A Zn atom (with a share of the trapped electrons; neighbours O at 1.92 and 2.06 Å; nearest metal Zn at 2.54 Å; 2.66 Å from the defect) at an O vacancy holding one H (charge -1; as H on metal; the missing O was bonded to 1 In and 3 Zn; nearest metals Zn at 2.2 Å, Zn at 2.2 Å, Zn at 2.2 Å, In at 2.3 Å and Zn at 2.7 Å) in amorphous In-Zn oxide (In:Zn = 1:1) was studied in HSE06 on r²SCAN geometries (remark: such values missed their lab check; a learned potential made the glass; it may ionize in a larger cell; metals trap two of the electrons, and in HSE06 such forms are almost never as stable as charge +1), where its ⁶⁷Zn quadrupolar coupling constant C_Q equals 43.2 MHz and its electric field gradient asymmetry parameter equals 0.47.
A Zn atom (bonded to 4 O; 2.90 Å from the defect) at interstitial H (charge -1; as a hydroxyl; nearest metals Zn at 2.4 Å, Zn at 2.9 Å, In at 2.9 Å, Zn at 2.9 Å and In at 3.0 Å) in a-InZnO (In:Zn = 1:3) was studied in LAK on r²SCAN geometries (remark: such values missed their lab check; a learned potential made the glass; it may ionize in a larger cell; metals trap two of the electrons, and in HSE06 such forms are almost never as stable as charge +1; includes a lasting rearrangement of the glass), where its ⁶⁷Zn quadrupolar coupling constant C_Q equals 18.6 MHz.
A Zn atom (bonded to 4 O; 2.40 Å from the defect) at interstitial H (charge -1; as a hydroxyl; nearest metals Zn at 2.4 Å, Zn at 2.5 Å, Ga at 2.6 Å, Zn at 2.7 Å and Ga at 3.2 Å) in a-GaZnO (Ga:Zn = 1:2) was studied in HSE06 on r²SCAN geometries (remark: such values missed their lab check; a learned potential made the glass; the structure isn't a minimum in HSE06; metals trap two of the electrons, and in HSE06 such forms are almost never as stable as charge +1; includes a lasting rearrangement of the glass), where its ⁶⁷Zn quadrupolar coupling constant C_Q equals 23.5 MHz.
Within HSE06 on r²SCAN geometries, a Zn atom (bonded to 4 O; 3.13 Å from the defect) at interstitial H (charge +1; as a hydroxyl; nearest metals Ga at 2.5 Å, In at 2.6 Å, In at 2.7 Å, Ga at 2.9 Å and Zn at 3.0 Å) in amorphous In-Ga-Zn oxide (In:Ga:Zn = 1:1:2) (remark: such values missed their lab check; a learned potential made the glass) is found to have a ⁶⁷Zn quadrupolar coupling constant C_Q of -26.0 MHz.
A Zn atom (bonded to 3 O; to 4 O without the defect; 1.91 Å from the defect) at an O vacancy (charge 0; the missing O was bonded to 1 Ga and 3 Zn; nearest metals Ga at 1.6 Å, Zn at 1.7 Å, Zn at 1.9 Å, Zn at 2.4 Å and Zn at 3.4 Å) in amorphous indium gallium zinc oxide with an atomic ratio of In:Ga:Zn = 2:1:3 was studied in r²SCAN (remark: such values missed their lab check; a learned potential made the glass), where its ⁶⁷Zn quadrupolar coupling constant C_Q equals 17.5 MHz and its electric field gradient asymmetry parameter equals 0.19.
Within LAK on r²SCAN geometries, a Zn atom (bonded to 4 O; to 5 O without the defect; 2.30 Å from the defect) at an O vacancy holding one H (charge +1; as H on metal; the missing O was bonded to 1 Ga and 2 Zn; nearest metals Zn at 2.0 Å, Ga at 2.1 Å, Zn at 2.3 Å, Ga at 2.9 Å and Ga at 3.2 Å) in amorphous Ga-Zn oxide (Ga:Zn = 1:1) (remark: such values missed their lab check; a learned potential made the glass) is found to have a ⁶⁷Zn quadrupolar coupling constant C_Q of 15.1 MHz.
Within r²SCAN, a Zn atom (bonded to 4 O; 3.42 Å from the defect) (the higher in coupling of 2 such) at an O vacancy with one H 2.5 Å away (charge -1; as H on metal; the missing O was bonded to 1 Ga and 2 Zn; the metals nearest to the vacant site are Zn at 1.3 Å, Ga at 1.7 Å, Ga at 2.8 Å, Zn at 2.9 Å and Zn at 3.4 Å) in amorphous indium gallium zinc oxide with an atomic ratio of In:Ga:Zn = 1:3:6 (remark: such values missed their lab check; a learned potential made the glass; metals trap two of the electrons, and in HSE06 such forms are almost never as stable as charge +1) is found to have a ⁶⁷Zn quadrupolar coupling constant C_Q of 21.2 MHz and an electric field gradient asymmetry parameter of 0.31.
Within HSE06 on r²SCAN geometries, a Zn atom (bonded to 4 O; to 5 O without the defect; 2.40 Å from the defect) at an O vacancy (charge +2; the missing O was bonded to 1 In and 3 Zn; nearest metals Zn at 1.9 Å, Zn at 2.4 Å, Zn at 2.4 Å, In at 2.6 Å and Zn at 3.1 Å) in amorphous indium gallium zinc oxide with an atomic ratio of In:Ga:Zn = 2:1:2 (remark: such values missed their lab check; a learned potential made the glass) is found to have a ⁶⁷Zn quadrupolar coupling constant C_Q of -19.5 MHz.